DFT results

## MnCoZn2 in I4/mmm, at 3 GPa
PBEsol results
magnetic moment: 1.08 μB per atom

## rubidium ferrate (Rb2FeO4) in Cmcm, spins ferromagnetic
AM05 results
magnetic moment: 0.29 μB per atom

## IrVCaGe2 in I-4m2
BLYP results
magnetic moment: 0.15 μB per atom

## Mn4YLaSi4 in Cmmm
HSE06 results
magnetic moment: 1.60 μB per atom